DFT results

When Sr3GaN3 [P63/m] is calculated with r2SCAN, the formation energy is -0.81 eV per atom. We ran r²SCAN+U on Gd7Ti8O26 [P1] and found that its formation energy is -3.52 eV per atom. When ZrFe3Ge2 [Pmmn] is calculated with r2SCAN, the formation energy is -0.29 eV per atom. When Cs2NaBiCl6 [Fm-3m] is calculated with r²SCAN+rVV10, the formation energy is -1.94 eV per atom. When TlFeF6 [R-3] is calculated with r2SCAN, the formation energy is -2.29 eV per atom. We ran r²SCAN+rVV10 on ordered Sr0.5Ca0.5F2 [Cmc21] and found that its formation energy is -4.17 eV per atom. When Y11Ge10 [I4/mmm] is calculated with r2SCAN, the formation energy is -0.96 eV per atom. When Sr6Fe(CN2)2N3 [P21212] is calculated with r2SCAN, the formation energy is -0.86 eV per atom. When BaSn3 [P63/mmc] is calculated with r2SCAN, the formation energy is -0.50 eV per atom. As measured, BaSn3 (P63/mmc) has a formation enthalpy of -189 kJ/mol, or -0.49 eV/atom (relative to gray tin). When NaTlS2 [R-3m] is calculated with r²SCANh, the formation energy is -0.69 eV per atom. When ThMnAl [Imma] is calculated with r2SCAN, the formation energy is -0.30 eV per atom. When K2NiP2 [Cmcm] is calculated with HSE06, the formation energy is -0.57 eV per atom.